Computed values

HSE06-D3(BJ)//r2SCAN+rVV10 gives the reaction Al(dmae)3* → Al vacancy + Al(dmae)3(g) (dmae = 2-dimethylaminoethoxide) at a top Al atom (originally bonded to 6 F) on α-AlF₃(011̄2) at the hexacoordinated surface site (1.92 nm² cell) (remark: not checked against measurements; a state may be metastable) a desorption energy of the volatile etch product of 5.86 eV. HSE06 gives an added F atom (bonded to 2 Al at 1.78 to 1.87 Å with an angle of 132°; 1.8 Å into the amorphous Al2O3 from the interface) at an O vacancy with added F (charge +1; 1.8 Å into the amorphous Al2O3 from the interface) in a stack of a-Al₂O₃-coated a-In₃GaZn₂O₈ (remark: one small model of the interface; includes a wider rearrangement of the stack) a fluorine partial atomic charge (IAO scheme, ground state) of -0.48 e. HSE06 ΔSCF on r2SCAN+rVV10 geometries gives a Cl atom (bonded to Si, and to Zn of the surface) of intact adsorbed SiMe3Cl on wurtzite ZnO(101̄0) fluorinated to 11.9 F/nm² (coverage 0.75 per nm²) (remark: its lab check passed, but had no case like this; the surface is metastable, as it has a lower form; at best metastable, as a reacted form is lower; a bond of the surface opens) an EB(Cl 2p3/2) (adsorbate-free surface E_vac = 0, calibrated to one experimental line) of 206.79 eV. HSE06-D3(BJ)//r2SCAN+rVV10 predicts that the reaction O-SiH2(NHtBu)* + NH2 → O-SiH(NHtBu)* + NH3 (hydrogen abstraction by a radical; following O-H* + SiH2(NHtBu)2 → O-SiH2(NHtBu)* + tBuNH2; the grafted Si is bonded to one O of the surface) on SiO₂(101) (α-cristobalite, 4.9 single silanols/nm²) (1.63 nm² cell) has a slab LUMO energy relative to vacuum after the reaction step (any gaseous product removed) of -2.42 eV. RPBE on r2SCAN geometries predicts that Nb migration by the vacancy mechanism in W2C (P-31m) (on W's site, paired with a vacancy of W) (remark: not checked against measurements) has a solute–vacancy binding energy (positive = attractive) of 0.03 eV. HSE06 predicts that Si_Ga near the Si₃N₄/Al₀.₂₅Ga₀.₇₅N heterointerface on the polar faces (1.5 Å into the Al0.25Ga0.75N from interface 2, the N face, (000-1), of Al0.25Ga0.75N against Si3N4, at a site bonded to 4 N) (remark: one site in one model; one charge is only metastable; this method missed its lab check; includes rebonding) has a ΔQ (+1/-1) of 5.5 amu^½ Å. optB88-vdW//rev-vdW-DF2 predicts that the reaction Rh(EtCp)(chd)* → Rh(chd)* + (EtCp)* on Rh(211) precovered with 7.9 NH per nm² (1.78 nm² cell, chd: 1,3-cyclohexadiene) (remark: the same calculation in rev-vdW-DF2 missed its lab check on clean surfaces' barriers; only an estimate, as no saddle converged) has an activation barrier relative to the adsorbed reactant of 1.49 eV and an apparent activation barrier, referenced to the gas-phase reactant of 0.30 eV. PBEsol on r2SCAN geometries predicts that Cd on Ta's site in Ta4N3 (I4/mmm) (vacancy-ordered rock-salt structure, the lowest of the inequivalent sites) (remark: not checked against measurements) has a Cd impurity formation energy, referenced to bulk Cd and bulk Ta of 3.29 eV. r2SCAN gives an O atom (bonded to 4 In; 3.35 Å from the defect) at interstitial H (charge -1; as a hydroxyl; nearest metals In at 2.5 Å, In at 2.6 Å, In at 2.8 Å, In at 2.8 Å and In at 3.0 Å) in amorphous In₂O₃ (a-In₂O₃) (remark: such values missed their lab check; a learned potential made the glass; it may ionize in a larger cell; metals trap two of the electrons, and in HSE06 such forms are almost never as stable as charge +1; includes a lasting rearrangement of the glass) a ¹⁷O quadrupole coupling constant (C_Q) of -2.75 MHz and an electric field gradient asymmetry parameter of 0.66. r2SCAN+rVV10//rev-vdW-DF2 gives the reaction ZrCp2Cl2* → ZrCp2Cl* + Cl* on Al-terminated D023-ZrAl3(110) (remark: this method puts whole depositions too far uphill) a surface reaction energy ΔE, each adsorbate in its own cell of -0.48 eV. r2SCAN predicts that a pair made of Ga replacing Al and interstitial H (Ga_{Al}–Hᵢ) in alpha-aluminium oxide (R3̄c) (net spin 1 μB at charge 0 and 0 μB at charge -1) (remark: one charge is never the lowest (negative U); such values missed their lab check) has an emission FWHM at 0 K for electron capture in charge state 0 of 0.79 eV and an emission FWHM at 0 K for hole capture in charge state -1 of 0.73 eV. PBEsol ΔSCF on r2SCAN+rVV10 geometries gives a surface Co atom (bonded to 2 H and 9 Co; 0.1 Å above the adsorbate-free surface's top heavy atom) beside the adsorbed product of the step H2 → H* + H* (H2 dissociates at a bond to H) on clean (0001) surface of cobalt (coverage 1.19 per nm²) (remark: the product may have lower forms; about the mean of a spin-split line) a Co 2p3/2 BE shift from the substrate signal of -0.18 eV.